Simulation summary

wurtzite AlN (space group P6₃mc, no. 186), Ga dopant on an Al site paired with a Mg dopant on an Al site (Ga_Al–Mg_Al), charge 0, spin 1/2, about Cs symmetry, nucleus: N with 2 Al at 1.90 Å, 1 Ga at 1.96 Å and 1 Mg at 2.24 Å, with the most spin; r²SCAN on HSE06 geometries (remark: in a test radical the isotropic part was over 25% off the all-electron value); ¹⁴N isotropic hyperfine coupling constant: 31.9 MHz; axial part b of the ¹⁴N hyperfine interaction (A∥ = a_iso + 2b): 26.7 MHz